First-principles data

TiNb5Sn2 (space group No. 115) / DFT (r2SCAN) / average partial charge on titanium by Bader partitioning: 1.04 e / average partial charge on niobium by Bader partitioning: 0.23 e / average partial charge on tin by Bader partitioning: -1.09 e
Er5Rh4Ge10 (space group P4/mbm) / DFT (r2SCAN) / electron occupation of the 5d subshell per erbium atom: 2.1 / occupied Er 5d band centre relative to E_F: -2.93 eV / electron occupation of the 4d subshell per rhodium atom: 8.4 / occupied Rh 4d band centre relative to E_F: -3.12 eV / electron occupation of the 4s subshell per germanium atom: 1.4 / occupied Ge 4s band centre relative to E_F: -8.89 eV
Ba2YMoO6 (space group No. 14) / r2SCAN+U / Mo magnetic moment: 0.53 Bohr magnetons
Hf3Pd2Si4 (space group No. 12) / DFT (r2SCAN) / shortest Pd–Si distance: 2.33 Å / shortest Hf–Si distance: 2.67 Å